DFT results

crystal & space group & functional & remark & result & lab value \\
\hline
single-layer Bi$_2$Se$_3$ contacted by Ta$_2$Se & - & r2SCAN+rVV10 & - & unrelaxed work of separation W$_{sep}$ 0.323 J m⁻²; interlayer spacing at the contact 3.24 Å; WF of the contact 3.86 eV; VL shift on addition of the two-dimensional layer 0.790 eV & - \\
orthorhombic Y$_3$ZrN$_4$(010) surface & Cmmm & r2SCAN meta-GGA & - & surface energy σ 1.25 J m⁻² & - \\
P4/mmm TiAl(101) on Pm-3m Ca3SnO(110) & - & r2SCAN+rVV10 with HSE06 band edges & this method failed a lab check: a barrier's change between two metals on one substrate & n-type Schottky barrier height 0.685 eV; p-type Schottky barrier height -0.444 eV & - \\
Au(001) on BeO(10−10) (wurtzite structure) & - & r2SCAN+rVV10 with HSE06 band edges & - & n-type Schottky barrier height 5.60 eV & - \\
a-SiO$_{1.22}$N$_{0.52}$/4H-SiC interface & - & r2SCAN meta-GGA & a learned potential made the glass & gate insulator density ρ$_{ins}$ 2.41 g cm⁻³; optical dielectric constant of the insulator 2.59 & - \\
α-Al(100)/cubic SrO(100) & - & r2SCAN+rVV10 & this method failed a lab check: work of separation & interface separation energy 0.910 J m⁻² & - \\
pyrochlore La$_2$Hf$_2$O$_7$ & - & r2SCAN meta-GGA & - & ρ 7.93 g cm⁻³; energy relative to the most stable decomposition products -70 meV atom⁻¹; cohesive energy E$_c$ 7.53 eV atom⁻¹ & density = 7.84 g/cm³ (pyrochlore) \\
cubic Na$_2$Se(110)/hexagonal CdS(11-20), coincidence cell 3 & - & r2SCAN+rVV10 & - & interface separation energy 0.435 J m⁻²; smallest cross-interface atomic separation 2.64 Å; interface dipole potential -0.941 eV & - \\
orthorhombic In$_4$Te$_3$(010)/cubic BP(110) & - & r2SCAN+rVV10 & - & interface separation energy 0.691 J m⁻²; smallest cross-interface atomic separation 2.33 Å; interface dipole potential -1.25 eV & - \\
Pm-3m NbIr3(110) on R-3m GaGeTe(0001) & - & r2SCAN+rVV10 & - & smallest cross-interface atomic separation 2.60 Å; interface dipole potential 0.490 eV & - \\
rhombohedral B$_6$As(10-11)/cubic CdS(110) & - & r2SCAN+rVV10 with HSE06 band edges & - & valence band lineup (B$_6$As measured from CdS) 0.854 eV; conduction band lineup (B$_6$As measured from CdS) 2.14 eV & - \\
fcc Cu(100)/orthorhombic GdAlO$_3$(100) & - & r2SCAN+rVV10 & this method failed a lab check: work of separation & interface separation energy 1.31 J m⁻² & - \\